Calculated properties

SrNiSiN in P4/nmm, on the lattice of SrNiGeN | r2SCAN meta-GGA | phonon-limited resistivity at 300 K: 53.5 μΩ cm
Ti5MoAl2C4 in P3m1 | DFT (PBEsol) | phonon-limited resistivity at 300 K: 37.7 μΩ cm
WRuAl2 in Ama2, on the lattice of WRuIr2 | DFT (PBEsol) | phonon-limited resistivity at 300 K: 157.0 μΩ cm
BaLaNi2As2 in P-3m1 | DFT (PBEsol) | phonon-limited resistivity at 300 K: 24.0 μΩ cm